Simulation summary

At the BEEF-vdW level, monoclinic C6 Nb5 Ti1 (space group C2/m) (remark: doubtful: it includes the strain energy of another functional's geometry) shows an E_f of -0.66 eV per atom.
At the hybrid DFT (HSE06) level, tetragonal B1 Fe1 Y1 (space group P4/nmm) (remark: doubtful: it includes the strain energy of another functional's geometry) shows an E_f of -0.08 eV per atom.
At the hybrid DFT (HSE06) level, tetragonal Al1 Fr1 Ge1 (space group P4/nmm) (remark: doubtful: it includes the strain energy of another functional's geometry) shows an E_f of -0.14 eV per atom.
According to DFT (r2SCAN), rhombohedral Al3 Cu2 Ni2 (space group R3m) has an E_f of -0.10 eV per atom.
At the r2SCAN+rVV10 level, NiIrCu12 (space group P-1) shows an E_f of 0.03 eV per atom.
According to DFT-PBEsol, Sr2CaAg6 (space group P6/mmm) has an E_f of -0.23 eV per atom.
At the DFT-PBEsol level, monoclinic Hf3 Ir10 Ta3 (space group P2/m) shows an E_f of -0.71 eV per atom.
At the rVV10 level, monoclinic Hf2 S5 Ta1 Te1 (space group Cm) shows an E_f of -1.33 eV per atom.